When Chevrel-phase Mo3Te4 (11-20)/orthorhombic InI (010) is calculated with r²SCAN+rVV10 (remark: this method failed a lab check: work of separation), the work of separation is 0.224 J/m².